Calculated properties

GeSi₂N₄ in Cc, monoclinic, -3% biaxial strain in the (001) plane | PBE | calculated band gap 3.40 eV
InAlN₂ in Cm, monoclinic | HSE06@PBE | calculated band gap 2.30 eV [experiment: Al0.5In0.5N (alloy, wurtzite, P63mc): optical gap = 2.56 eV (film, sputtered on sapphire, degenerate n-type 10^20-10^21 cm-3, Burstein-Moss shifted)]